Formula & System & Theory & Remark & Intrinsic activation energy of the surface step, from the adsorbed reactant [eV] & Energy of the activated complex relative to the reactant in the gas phase [eV] & Change in transition-state energy from the clean surface, with both energies relative to the gas [eV] \\
\hline
the reaction Mo((CH3)3CN)2(N(CH3)2)2* → Mo(CH3C(CH2)(CH3)N)((CH3)3CN)(N(CH3)2)2* + H* on Mo(321) precovered with 7.8 H per nm² & 1.67 nm² cell & r²SCAN+rVV10//rev-vdW-DF2 & the same calculation in rev-vdW-DF2 missed its lab check on clean surfaces' barriers & 0.64 & -4.09 & 0.63 \\